Simulation summary

At the rev-vdW-DF2 level, an ordered monolayer of the carboxylic acid C7HF5O2 (R-COOH → RCOO* + H*, R = pentafluorophenyl, H* on a surface anion) on bare GaN(10-10) (3.04 molecules per nm², 1 per cell) shows a mean number of bonds to the surface of 2 per molecule and a mean bond length from the molecule's O to the surface's Ga of 2.01 Å.
According to rev-vdW-DF2, an ordered monolayer of the carboxylic acid C7H6O2 (R-COOH → RCOO* + ½ H2, R = phenyl) on bare Ta(110) (3.72 molecules per nm², 2 per cell) (remark: a carboxylate has bent over, and binds through its carbon too) has a mean number of bonds to the surface of 7.5 per molecule, a mean bond length from the molecule's O to the surface's Ta of 2.18 Å and a mean bond length from the molecule's C to the surface's Ta of 2.55 Å.
According to rev-vdW-DF2, an ordered monolayer of the silanetriol C6H3F5O3Si (O-H* + R-Si(OH)3 → O-Si(OH)2R* + H2O, R = pentafluorophenyl) on 4H-SiC (0001) bearing a single OH on each uppermost Si atom (2-molecule cell, 3.49 molecules/nm²) (remark: on the hexagonally stacked one of this polytype's two terraces; the silanes aren't cross-linked) has a mean number of bonds to the surface of 1 per molecule and a mean bond length from the molecule's Si to the surface's O of 1.65 Å.
According to rev-vdW-DF2, an ordered monolayer of the phosphonic acid C6H7O3P (R-PO(OH)2 → RPO3H* + ½ H2, R = phenyl) on bare (100)-oriented ZrN surface (1-molecule cell, 3.18 molecules/nm²) has a mean number of bonds to the surface of 2 per molecule and a mean bond length from the molecule's O to the surface's Zr of 2.21 Å.
At the rev-vdW-DF2 level, an ordered monolayer of the thiol C6H6S (R-SH → RS* + H*, R = phenyl, H* on a surface anion) on bare tetragonal SrTiO3(001), SrO-ended (2-molecule cell, 2.2 molecules/nm²) shows a mean number of bonds to the surface of 4 per molecule, a mean bond length from the molecule's S to the surface's Sr of 3.17 Å and a mean bond length from the molecule's C to the surface's Sr of 3.12 Å.
According to rev-vdW-DF2, an ordered monolayer of the carboxylic acid C8H8O2 (R-COOH → RCOO* + ½ H2, R = benzyl) on bare Ag(111) surface (2-molecule cell, 4.63 molecules/nm²) has a mean number of bonds to the surface of 3 per molecule and a mean bond length from the molecule's O to the surface's Ag of 2.35 Å.
At the rev-vdW-DF2 level, an ordered monolayer of the aminosilane C10H12F5NSi (O-H* + R-SiMe2(NMe2) → O-SiMe2R* + HNMe2, R = pentafluorophenyl) on β-Si3N4(0001) with 6.0 OH and 6.0 NH per nm² (2 molecules per nm², 1 per cell) shows a mean number of bonds to the surface of 1 per molecule and a bond length from the molecule's Si to the surface's O of 1.66 Å.
At the rev-vdW-DF2 level, an ordered monolayer of the carboxylic acid C7HF5O2 (R-COOH → RCOO* + H*, R = pentafluorophenyl, H* on a surface anion) on clean monoclinic HfO2(-111) (3-molecule cell, 3.44 molecules/nm²) shows a mean number of bonds to the surface of 2 per molecule and a mean bond length from the molecule's O to the surface's Hf of 2.23 Å.